{"formula": "low-cristobalite SiO2(101) (single-silanol coverage: 4.9 nm⁻²)", "case": "band of the rock of NH2 bonded to Hf (one mode per cell) at the reacting site after the step O-HfCl3* + NH3 → O-HfCl2(NH2)* + HCl (earlier: HfCl4 binds at O-H and loses Cl as HCl), 1.6 nm² surface cell", "xc": "r2SCAN+rVV10", "remark": "such values missed their lab check in r2SCAN+rVV10; the product may have lower forms", "harmonic wavenumber [cm-1]": 608, "harmonic wavenumber with D in place of H [cm-1]": 455}
{"formula": "OH-terminated monoclinic HfO2(001) (7.6 bridging OH nm⁻²)", "case": "band of the bend of OH bonded to two Hf (the highest in wavenumber of 3 such; one mode per cell) at the reacting site after the step O-H* + SiMe3(NMe2) → O-SiMe3* + HNMe2, 1.1 nm² surface cell", "xc": "rev-vdW-DF2", "remark": "such values missed their lab check in r2SCAN+rVV10; the product may have lower forms", "harmonic wavenumber [cm-1]": 1167}
{"formula": "wurtzite gallium(III) nitride", "sg": "P63mc, No. 186", "case": "Li_Ga center, charge 0, Cs but nearly C3v symmetry, local vibrational mode: the 2nd highest of 5, mainly a stretch of N-Li, in a phonon gap", "xc": "PBEsol at r2SCAN's lattice", "remark": "its lab check passed, but had no case like this", "harmonic wavenumber [cm-1]": 446}
{"formula": "β-Si3N4(0001) covered with NH2 (6.0 nm⁻²) and NH (6.0 nm⁻²)", "case": "band of the antisymmetric Si-N stretch of NH bonded to two Si (one mode per cell) at the reacting site after the step N-H* + SiMe3Cl → N-SiMe3* + HCl, 1.5 nm² surface cell", "xc": "r2SCAN+rVV10", "remark": "such values missed their lab check in r2SCAN+rVV10; the product may have lower forms", "harmonic wavenumber [cm-1]": 998}
{"formula": "bixbyite indium(III) oxide", "case": "N_O-Ge_In associate, charge 0, C1 symmetry, local vibrational mode: the only one", "xc": "r2SCAN meta-GGA", "remark": "its lab check passed, but had no case like this", "harmonic wavenumber [cm-1]": 707, "harmonic wavenumber (¹⁵N in place of ¹⁴N at the defect's N) [cm-1]": 688}
{"formula": "4H-silicon carbide", "case": "O_i-Si_C associate, 4H polytype, charge 0, C1 symmetry, local vibrational mode: the 2nd highest of 3 found about its light atoms, an asymmetric Si-Si-Si stretch, in a phonon gap", "xc": "RPBE at r2SCAN's lattice", "remark": "its lab check passed, but had no case like this; the structure changed as it relaxed", "harmonic wavenumber [cm-1]": 685}
{"formula": "gaseous MgF(OH)⁺", "case": "doublet, cation of: fluoro(hydroxo)magnesium", "xc": "ωB97X-D3(BJ)", "harmonic wavenumber (mode 1 of 6 in ascending order) [cm-1]": 70, "harmonic wavenumber (mode 2 of 6 in ascending order) [cm-1]": 75, "harmonic wavenumber (mode 3 of 6 in ascending order) [cm-1]": 337, "harmonic wavenumber (mode 4 of 6 in ascending order) [cm-1]": 396, "harmonic wavenumber (mode 5 of 6 in ascending order) [cm-1]": 827, "harmonic wavenumber (mode 6 of 6 in ascending order) [cm-1]": 3646}
{"formula": "hydroxylated α-Al2O3(0001), with 15.3 bridging OH per nm²", "case": "band of the symmetric Al-O stretch of O bonded to two Al and Hf (mixed with the Hf-O stretch of O bonded to two Al and Hf; skeletal bend at Al bonded to six O; one mode per cell) at the reacting site after the step O-H* + Hf(OMe)4 → O-Hf(OMe)3* + MeOH, 1.4 nm² cell", "xc": "r2SCAN+rVV10", "remark": "such values missed their lab check in r2SCAN+rVV10; the product may have lower forms; less sure, as it couples to atoms that were held", "harmonic wavenumber [cm-1]": 769}
{"formula": "otherwise H-terminated Si(001)-2×1", "case": "band of the antisymmetric B-H stretch of BH2 bonded to Ge and Si (one mode per cell) at the reacting site after the step BH3(g) → BH2* + H* (at the two atoms of one dimer (bare Si and bare Ge)), 2.4 nm² surface cell", "xc": "DFT (PBEsol)", "remark": "the product may have lower forms", "harmonic wavenumber [cm-1]": 2513}
{"formula": "otherwise hydrogen-covered germanium (110) face", "case": "band of the antisymmetric deformation of GeH3 bonded to Ge (2 modes per cell) at the reacting site before the step GeH3* → GeH* + H2(g) (at two bonded surface atoms (Ge-GeH3 and Ge-H)), 1.4 nm² surface cell", "xc": "DFT (PBEsol)", "harmonic wavenumber (intensity-weighted mean) [cm-1]": 834}
{"formula": "bare molybdenum (110) substrate", "case": "band of the twist of CH2 bonded to C and S (mixed with the rock of CH3 bonded to C; one mode per cell) at the reacting site after the step EtSH → SEt* + H* (EtSH dissociates at a bond to H), 1.1 nm² surface cell", "xc": "r2SCAN+rVV10", "remark": "such values missed their lab check in r2SCAN+rVV10; the product may have lower forms", "harmonic wavenumber [cm-1]": 1005, "harmonic wavenumber with D in place of H [cm-1]": 748}
{"formula": "InGaZnO4", "sg": "P2/m", "case": "Al on Ga's site next to N on O's site, Ga and Zn ordered in rows, charge +2, C1 but nearly Cs symmetry, local vibrational mode: the 3rd highest of 4 found about its light atoms, shared by the defect's Al and N", "xc": "PBEsol at r2SCAN's lattice", "remark": "its lab check passed, but had no case like this; the defect has a further local mode, which wasn't calculated", "harmonic wavenumber [cm-1]": 749}
{"formula": "bare Ru(0001)", "case": "band of the umbrella of CH3 bonded to Si (one mode per cell) at the reacting site before the step Cl* + SiMe3* → SiMe3Cl (earlier: SiMe3Cl dissociates at its bond to Cl), 1.0 nm² cell", "xc": "rev-vdW-DF2", "remark": "such values missed their lab check in r2SCAN+rVV10", "harmonic wavenumber [cm-1]": 1208}
{"formula": "gaseous Ir(N2)", "case": "name: (dinitrogen)iridium", "xc": "ωB97X-D3(BJ)", "harmonic wavenumber (mode 1 of 4 in ascending order) [cm-1]": 367, "harmonic wavenumber (mode 2 of 4 in ascending order) [cm-1]": 368, "harmonic wavenumber (mode 3 of 4 in ascending order) [cm-1]": 522, "harmonic wavenumber (mode 4 of 4 in ascending order) [cm-1]": 2347}
{"formula": "beta-gallium(III) oxide", "case": "N_O center, charge +2, at a 3-fold site of O, C1 symmetry, local vibrational mode: the only one, mainly a stretch of O-N", "xc": "PBEsol at r2SCAN's lattice", "remark": "its lab check passed, but had no case like this", "harmonic wavenumber [cm-1]": 1105}
{"formula": "zircon-type ZrSiO4", "case": "v_Zr-P_Si associate, charge -3, C2v symmetry, local vibrational mode: the 2nd highest of 2", "xc": "PBEsol at r2SCAN's lattice", "remark": "its lab check passed, but had no case like this; may lie within the host's longitudinal optical band", "harmonic wavenumber [cm-1]": 1115}
{"formula": "hydroxylated MgO(111), with 13.1 bridging OH per nm²", "case": "band of the bend of OH bonded to Hf and three Mg (the higher in wavenumber of 2 such; one mode per cell) at the reacting site after the step O-H* + HfCl4 → O-HfCl3* + HCl, 0.9 nm² surface cell", "xc": "DFT (PBEsol)", "remark": "such values missed their lab check in r2SCAN+rVV10; the product may have lower forms", "harmonic wavenumber [cm-1]": 845}
{"formula": "2H-molybdenum disulphide", "case": "H_i-H_i associate, 2H polytype, at the measured lattice, charge 0, Ci symmetry, local vibrational mode: the 2nd highest of 4, mainly a rattling of the whole H2 molecule", "xc": "r2SCAN meta-GGA", "harmonic wavenumber [cm-1]": 704, "harmonic wavenumber (D in place of H at both of the defect's H) [cm-1]": 519}
{"formula": "AlN(10-10) surface with each top-layer Al capped by one NH2 and each top-layer N by one H", "case": "band of the symmetric N-H stretch of weakly hydrogen-bonded NH2 bonded to Al (3 modes per cell) at the reacting site before the step N-H* + Hf(NEtMe)4 → N-Hf(NEtMe)3* + HNEtMe, 0.9 nm² surface cell", "xc": "r2SCAN+rVV10", "harmonic wavenumber (intensity-weighted mean) [cm-1]": 3447, "harmonic wavenumber with D in place of H [cm-1]": 2498}